gaseous Co(NH2)(iPr-amd), name: amido(N,N'-diisopropylacetamidinato)cobalt; binary-encounter-Bethe (BEB) theory on Hartree-Fock orbitals with an ωB97M-V threshold (remark: not checked against measurements; its ionization threshold is unsure); ⟨σ_ion v⟩ for Maxwellian electrons at kT_e = 2 eV: 7.4e-16 m³/s; ⟨σ_ion v⟩ for Maxwellian electrons at kT_e = 3 eV: 5.4e-15 m³/s; ⟨σ_ion v⟩ for Maxwellian electrons at kT_e = 5 eV: 3.4e-14 m³/s; ⟨σ_ion v⟩ for Maxwellian electrons at kT_e = 10 eV: 1.8e-13 m³/s
gaseous c-C4H7F, name: fluorocyclobutane; binary-encounter-Bethe (BEB) theory on G0W0 levels//ωB97X-D3(BJ) (remark: not checked against measurements); ⟨σ_ion v⟩ for Maxwellian electrons at kT_e = 2 eV: 1.2e-16 m³/s; ⟨σ_ion v⟩ for Maxwellian electrons at kT_e = 3 eV: 1.4e-15 m³/s; ⟨σ_ion v⟩ for Maxwellian electrons at kT_e = 5 eV: 1.1e-14 m³/s; ⟨σ_ion v⟩ for Maxwellian electrons at kT_e = 10 eV: 6.7e-14 m³/s
gaseous NbOCl3, name: trichlorooxoniobium; binary-encounter-Bethe (BEB) theory on G0W0 levels//ωB97X-D3(BJ) (remark: not checked against measurements); ⟨σ_ion v⟩ for Maxwellian electrons at kT_e = 2 eV: 1.9e-16 m³/s; ⟨σ_ion v⟩ for Maxwellian electrons at kT_e = 3 eV: 2.1e-15 m³/s; ⟨σ_ion v⟩ for Maxwellian electrons at kT_e = 5 eV: 1.7e-14 m³/s; ⟨σ_ion v⟩ for Maxwellian electrons at kT_e = 10 eV: 9.9e-14 m³/s
gaseous GaH2(NHtBu), name: (tert-butylamido)dihydridogallium; binary-encounter-Bethe (BEB) theory on G0W0 levels//ωB97X-D3(BJ) (remark: not checked against measurements); ⟨σ_ion v⟩ for Maxwellian electrons at kT_e = 2 eV: 4.3e-16 m³/s; ⟨σ_ion v⟩ for Maxwellian electrons at kT_e = 3 eV: 3.5e-15 m³/s; ⟨σ_ion v⟩ for Maxwellian electrons at kT_e = 5 eV: 2.4e-14 m³/s; ⟨σ_ion v⟩ for Maxwellian electrons at kT_e = 10 eV: 1.2e-13 m³/s
gaseous GeH2(thf), name: dihydrido(tetrahydrofuran)germanium; binary-encounter-Bethe (BEB) theory on G0W0 levels//ωB97X-D3(BJ) (remark: not checked against measurements); ⟨σ_ion v⟩ for Maxwellian electrons at kT_e = 2 eV: 9.7e-16 m³/s; ⟨σ_ion v⟩ for Maxwellian electrons at kT_e = 3 eV: 5.8e-15 m³/s; ⟨σ_ion v⟩ for Maxwellian electrons at kT_e = 5 eV: 3e-14 m³/s; ⟨σ_ion v⟩ for Maxwellian electrons at kT_e = 10 eV: 1.4e-13 m³/s
gaseous CCl2Br, name: bromodichloromethyl radical; binary-encounter-Bethe (BEB) theory on G0W0 levels//ωB97X-D3(BJ) (remark: not checked against measurements); ⟨σ_ion v⟩ for Maxwellian electrons at kT_e = 2 eV: 3.4e-16 m³/s; ⟨σ_ion v⟩ for Maxwellian electrons at kT_e = 3 eV: 2.8e-15 m³/s; ⟨σ_ion v⟩ for Maxwellian electrons at kT_e = 5 eV: 1.8e-14 m³/s; ⟨σ_ion v⟩ for Maxwellian electrons at kT_e = 10 eV: 9.3e-14 m³/s
gaseous ZnMe(CH2tBu), name: methyl(neopentyl)zinc; binary-encounter-Bethe (BEB) theory on G0W0 levels//ωB97X-D3(BJ) (remark: not checked against measurements); ⟨σ_ion v⟩ for Maxwellian electrons at kT_e = 2 eV: 4.8e-16 m³/s; ⟨σ_ion v⟩ for Maxwellian electrons at kT_e = 3 eV: 4e-15 m³/s; ⟨σ_ion v⟩ for Maxwellian electrons at kT_e = 5 eV: 2.7e-14 m³/s; ⟨σ_ion v⟩ for Maxwellian electrons at kT_e = 10 eV: 1.4e-13 m³/s
gaseous Ta(NtBu)F2, name: (tert-butylimido)difluorotantalum; binary-encounter-Bethe (BEB) theory on G0W0 levels//ωB97X-D3(BJ) (remark: not checked against measurements); ⟨σ_ion v⟩ for Maxwellian electrons at kT_e = 2 eV: 5.3e-16 m³/s; ⟨σ_ion v⟩ for Maxwellian electrons at kT_e = 3 eV: 4.1e-15 m³/s; ⟨σ_ion v⟩ for Maxwellian electrons at kT_e = 5 eV: 2.6e-14 m³/s; ⟨σ_ion v⟩ for Maxwellian electrons at kT_e = 10 eV: 1.4e-13 m³/s